Simulation summary

Formula; Symmetry; Case; Functional; Remark; Result
LiNbF6; C2/m; -; r2SCAN; -; computed smallest direct gap 5.991 eV
MgCdSeTe; I212121; -; PET-OMAD-S (machine-learned potential); without LO-TO splitting; highest zone-center phonon 265 cm⁻¹
MoW2N6; C222; at 0.5 GPa; PBEsol; doubtful; static dielectric constant 29.2
Ba2AuAlO4; P4/mmm; -; PBEsol; -; bulk modulus 108 GPa
Ca3Ir2Au; P4/mmm; -; vdW-DF; -; computed band gap 0.00 eV
Si4GeSn3; Cm; -1% uniaxial strain along [100]; SevenNet-l3i5 (machine-learned potential); -; "energy relative to the unstrained cell 0.591 meV/atom; uniaxial stress, positive in tension -0.717 GPa"
SnPt2Se6; C2/m; -; HSE06; -; computed smallest direct gap 1.304 eV
Sr3Al2As4; C2/c; -; HSE06; -; computed smallest direct gap 1.801 eV
Hg3Zn2S5; R3m; -; PET-MAD-S 1.6 (machine-learned potential); without LO-TO splitting; highest zone-center phonon 329 cm⁻¹
YMoPb; P4/nmm; -; HSE06; -; volume 22.9 Å³ per atom
SnGe2Si2; Imm2; -; HSE06; -; volume 23.9 Å³ per atom
BaAu2O2; I41/amd; -; PBEsol; -; computed band gap 1.44 eV
BaSrScNbO6; Cm; -0.5% biaxial strain in the (001) plane; evGW@r²SCAN; -; computed band gap 5.32 eV
RbCu3OSe; P3m1; -; r2SCAN; -; hole mass (harmonic mean over directions) 0.760 m_e
wolframite InTaO4; P2/c; -0.5% uniaxial strain along [010]; LDA; -; computed band gap 3.55 eV
GaAlPSb; I212121; -; LDA; -; hole mass (harmonic mean over directions) 0.168 m_e